DFT results

Zn adatom on free-standing 1H-WSe₂ monolayer with a WSe_6 vacancy, one W removed with all six nearest Se; rev-vdW-DF2 on r²SCAN+rVV10 geometries (remark: the same calculation in r2SCAN+rVV10 missed its lab check; the empty opening is metastable); E_sheet + E_free atom − E_sheet+atom at the most stable site 2.89 eV; energy at the most stable site relative to an adatom on the pristine sheet -2.75 eV
NiSi (Pnma), complex of off-centre C_Ni with one H interstitial, MnP-type structure, 96-site supercell, separation 2.57 Å, 1 shared host neighbour, C with 4 Si and 1 Ni neighbours, H with 2 Ni and 2 Si neighbours; RPBE on rescaled r²SCAN geometries (remark: not checked against measurements; may include binding to the vacancy beside C; the interaction reaches far, so further shells and periodic images may matter); binding energy of the complex (positive if association is favoured) 0.056 eV
Mo (Im3̄m), O_i–P_Mo defect pair, supercell size: 108 sites; r²SCAN (remark: not checked against measurements; the interaction reaches far, so further shells and periodic images may matter); maximum binding energy among the configurations examined (attraction positive) 0.772 eV
one Ta atom adsorbed on a freestanding 1H-MoS₂ monolayer bearing one upper-surface V_S, at 6% biaxial tension; HSE06+rVV10 on r²SCAN+rVV10 geometries (remark: the same calculation in r2SCAN+rVV10 missed its lab check); E_sheet + E_free atom − E_sheet+atom at the most stable site 7.47 eV; transition-state energy relative to the isolated atom, for passage through the sheet -6.21 eV; energy at the most stable site relative to an adatom on the pristine sheet -0.92 eV; transition-state energy of through-layer migration, adatom on the pristine layer as reference 0.33 eV
NiAl (Pm3̄m), Mn_Al–C_Ni pair with C off-center, CsCl prototype, 108-site cell, d_pair = 1.90 Å, d_sites = 2.48 Å, 3 host atoms neighboring both defects, C adjacent to 1 Ni + 3 Al; r²SCAN (remark: not checked against measurements; the lone C has another site of nearly the same energy; may include binding to the vacancy beside C); binding energy of the complex (positive if association is favoured) 0.610 eV
single Mg atom on freestanding 1H-MoTe₂ monolayer with an Te divacancy formed by removing the top and bottom Te atoms of one column; HSE06+rVV10 on r²SCAN+rVV10 geometries (remark: the same calculation in r2SCAN+rVV10 missed its lab check; at its deepest site the atom has taken the place of one Mo, which it pushed off); E_sheet + E_free atom − E_sheet+atom at the most stable site 2.23 eV; energy at the most stable site relative to an adatom on the pristine sheet -1.85 eV
one V atom on free-standing pristine monolayer 1T-PtS2; rev-vdW-DF2 on r²SCAN+rVV10 geometries (remark: the same calculation in r2SCAN+rVV10 missed its lab check; at its deepest site the atom has taken the place of one Pt, which it pushed off); E_sheet + E_free atom − E_sheet+atom at the most stable site 5.06 eV
one Ta atom on free-standing monolayer h-BN with a single B vacancy, at 4% biaxial tension; HSE06+rVV10 on r²SCAN+rVV10 geometries (remark: the same calculation in r2SCAN+rVV10 missed its lab check); E_sheet + E_free atom − E_sheet+atom at the most stable site 12.34 eV; transition-state energy relative to the isolated atom, for passage through the sheet -12.18 eV; energy at the most stable site relative to an adatom on the pristine sheet -11.31 eV; transition-state energy of through-layer migration, adatom on the pristine layer as reference -11.15 eV
one Pb atom on a substrate-free 1T-PtSe₂ single layer with an isolated Se vacancy in the upper atomic plane of Se; HSE06+rVV10 on r²SCAN+rVV10 geometries (remark: the same calculation in r2SCAN+rVV10 missed its lab check; may not be converged); E_sheet + E_free atom − E_sheet+atom at the most stable site 4.08 eV; transition-state energy relative to the isolated atom, for passage through the sheet -1.07 eV; energy at the most stable site relative to an adatom on the pristine sheet -2.53 eV; transition-state energy of through-layer migration, adatom on the pristine layer as reference 0.49 eV
one Cr atom adsorbed on a freestanding 1H-MoS₂ monolayer bearing one upper-surface V_S, at 6% biaxial tension; RPBE on r²SCAN+rVV10 geometries (remark: the same calculation in r2SCAN+rVV10 missed its lab check); E_sheet + E_free atom − E_sheet+atom at the most stable site 2.89 eV; transition-state energy relative to the isolated atom, for passage through the sheet -1.88 eV; energy at the most stable site relative to an adatom on the pristine sheet -1.44 eV; transition-state energy of through-layer migration, adatom on the pristine layer as reference -0.43 eV
one F atom on free-standing graphene with a trivacancy; RPBE-D3(0) on r²SCAN+rVV10 geometries (remark: barely checked against measurements); BE at the most stable site (vs. gas-phase atom, positive if bound) 4.82 eV; deepest-site binding energy relative to ½ F₂ (negative if favourable) -3.85 eV; energy relative to an adatom on the pristine sheet, at its deepest site -3.29 eV
single N atom on suspended graphene containing a hexavacancy (one C6 ring removed); HSE06-D3(BJ) on r²SCAN+rVV10 geometries (remark: barely checked against measurements); BE at the most stable site (vs. gas-phase atom, positive if bound) 6.89 eV; deepest-site binding energy relative to ½ N₂ (negative if favourable) -2.02 eV; energy relative to an adatom on the pristine sheet, at its deepest site -6.48 eV
Sr adatom on free-standing single-layer hexagonal BN with a four-atom vacancy (one N plus its three nearest neighbours) whose 6 rim atoms are singly H-terminated; rev-vdW-DF2 on r²SCAN+rVV10 geometries (remark: the same calculation in r2SCAN+rVV10 missed its lab check); E_sheet + E_free atom − E_sheet+atom at the most stable site 0.29 eV; transition-state energy relative to the isolated atom, for passage through the sheet 1.26 eV; energy at the most stable site relative to an adatom on the pristine sheet -0.07 eV; transition-state energy of through-layer migration, adatom on the pristine layer as reference 1.49 eV
one Y atom on free-standing monolayer 1H-MoS2 with Re in place of one Mo; r²SCAN+rVV10 (remark: this method missed its lab check; a lower state that displaces an atom of the sheet isn't counted); E_sheet + E_free atom − E_sheet+atom at the most stable site 3.26 eV; most favorable site energy measured from bulk yttrium 1.08 eV; energy at the most stable site relative to an adatom on the pristine sheet -0.62 eV
Nb (Im3̄m), interstitial H paired with interstitial N, supercell of 108 sites, pair distance 3.38 Å, 1 shared host neighbour, H with 4 and N with 6 neighbouring Nb; r²SCAN (remark: not checked against measurements; the interaction reaches far, so further shells and periodic images may matter); binding energy of the complex (positive if association is favoured) 0.005 eV
Cu (Fm3̄m), pair of substitutional Mn and F atoms on the Cu sublattice, 108-site cell, d_pair = 2.01 Å, site-to-site distance 2.53 Å, 4 host neighbors in common; PBEsol on rescaled r²SCAN geometries (remark: the same calculation in r2SCAN missed its lab check on indium's pairs in Cu and Ag); binding energy of the complex (positive if association is favoured) 0.240 eV
one Nb adatom on unsupported monolayer 1H-MoS₂ with both S sites of one vertical column occupied by O; r²SCAN+rVV10 (remark: this method missed its lab check; a lower state that displaces an atom of the sheet isn't counted); E_sheet + E_free atom − E_sheet+atom at the most stable site 3.30 eV; most favorable site energy measured from bulk niobium 3.46 eV; energy at the most stable site relative to an adatom on the pristine sheet -0.64 eV
single Sn atom on freestanding monolayer 1H-MoTe₂ with a V_Mo defect; HSE06+rVV10 on r²SCAN+rVV10 geometries (remark: the same calculation in r2SCAN+rVV10 missed its lab check); E_sheet + E_free atom − E_sheet+atom at the most stable site 4.79 eV; transition-state energy relative to the isolated atom, for passage through the sheet -2.71 eV; energy at the most stable site relative to an adatom on the pristine sheet -3.56 eV; transition-state energy of through-layer migration, adatom on the pristine layer as reference -1.48 eV
CuAl₂ (I4/mcm), substitutional-interstitial Ti-N pair (Ti on the Al site), θ phase, 96-atom host supercell; r²SCAN (remark: not checked against measurements); maximum binding energy among the configurations examined (attraction positive) 0.075 eV
one Ta atom on free-standing pristine monolayer 1H-WSe2, at 2% biaxial tension; r²SCAN+rVV10 (remark: this method missed its lab check); E_sheet + E_free atom − E_sheet+atom at the most stable site 4.83 eV; most favorable site energy measured from bulk tantalum 3.47 eV
Ru (P6₃/mmc), pair of substitutional Cu and S atoms on the Ru sublattice, 96-site cell, d_pair = 2.36 Å, site-to-site distance 2.71 Å, 4 host neighbors in common; RPBE on rescaled r²SCAN geometries (remark: the same calculation in r2SCAN missed its lab check on indium's pairs in Cu and Ag); binding energy of the complex (positive if association is favoured) 0.075 eV
single Ga atom on freestanding monolayer 1H-MoTe₂ with a V_Mo defect; RPBE on r²SCAN+rVV10 geometries (remark: the same calculation in r2SCAN+rVV10 missed its lab check); E_sheet + E_free atom − E_sheet+atom at the most stable site 3.02 eV; energy at the most stable site relative to an adatom on the pristine sheet -2.26 eV
one N atom on free-standing monolayer h-BN with a four-atom hole (one N and its three neighbours); r²SCAN+rVV10 (remark: barely checked against measurements); BE at the most stable site (vs. gas-phase atom, positive if bound) 7.51 eV; deepest-site binding energy relative to ½ N₂ (negative if favourable) -2.74 eV; energy relative to an adatom on the pristine sheet, at its deepest site -7.34 eV
single Sc atom on freestanding 1H-MoSe₂ monolayer with an Se divacancy formed by removing the top and bottom Se atoms of one column; r²SCAN+rVV10 (remark: this method missed its lab check); E_sheet + E_free atom − E_sheet+atom at the most stable site 4.68 eV; transition-state energy relative to the isolated atom, for passage through the sheet -2.51 eV; most favorable site energy measured from bulk scandium -0.48 eV; saddle-point energy for Sc permeation through the sheet, relative to bulk Sc 1.68 eV; energy at the most stable site relative to an adatom on the pristine sheet -2.67 eV; transition-state energy of through-layer migration, adatom on the pristine layer as reference -0.51 eV
Rh (Fm3̄m), substitutional-interstitial Ru-O pair (Ru on the Rh site), supercell of 108 sites, pair distance 3.19 Å, 2 shared host neighbours, O with 4 neighbouring Rh; r²SCAN (remark: not checked against measurements); binding energy of the complex (positive if association is favoured) -0.069 eV
system of one C atom and a single unsupported 1H-MoS₂ sheet without defects; r²SCAN+rVV10 (remark: barely checked against measurements; a lower state that displaces an atom of the sheet isn't counted); BE at the most stable site (vs. gas-phase atom, positive if bound) 2.72 eV
RuAl (Pm3̄m), interstitial C paired with interstitial O, structure type: CsCl, supercell size: 108 sites; r²SCAN (remark: not checked against measurements); maximum binding energy among the configurations examined (attraction positive) -0.011 eV
single Nb atom on freestanding monolayer 1H-MoTe₂ with a V_Mo defect; rev-vdW-DF2 on r²SCAN+rVV10 geometries (remark: the same calculation in r2SCAN+rVV10 missed its lab check); E_sheet + E_free atom − E_sheet+atom at the most stable site 11.52 eV; transition-state energy relative to the isolated atom, for passage through the sheet -4.33 eV; energy at the most stable site relative to an adatom on the pristine sheet -9.13 eV; transition-state energy of through-layer migration, adatom on the pristine layer as reference -1.93 eV
lone rhenium atom on a free-standing one-layer 1H-MoSe₂ membrane with a small pore of two neighbouring missing Se columns; rev-vdW-DF2 on r²SCAN+rVV10 geometries (remark: the same calculation in r2SCAN+rVV10 missed its lab check); E_sheet + E_free atom − E_sheet+atom at the most stable site 6.31 eV; energy at the most stable site relative to an adatom on the pristine sheet -4.91 eV
one Zn atom on free-standing monolayer 1T-HfS2 with two S vacancies, one in each face and as close as they can be; RPBE on r²SCAN+rVV10 geometries (remark: the same calculation in r2SCAN+rVV10 missed its lab check); E_sheet + E_free atom − E_sheet+atom at the most stable site 0.49 eV; energy at the most stable site relative to an adatom on the pristine sheet -0.64 eV
Co (Fm3̄m), substitutional-interstitial Cu-C pair (Cu on the Co site), supercell of 108 sites, pair distance 1.93 Å, 4 shared host neighbours, C with 5 neighbouring Co; PBEsol on rescaled r²SCAN geometries (remark: not checked against measurements); binding energy of the complex (positive if association is favoured) -0.310 eV
one Se atom on free-standing monolayer h-BN with a 21.8° tilt grain boundary of pentagons and heptagons containing N–N bonds, faces of the relaxed defect differ, and one is labelled the upper face; r²SCAN+rVV10 (remark: barely checked against measurements); BE at the most stable site (vs. gas-phase atom, positive if bound) 1.38 eV; energy relative to an adatom on the pristine sheet, at its deepest site -0.94 eV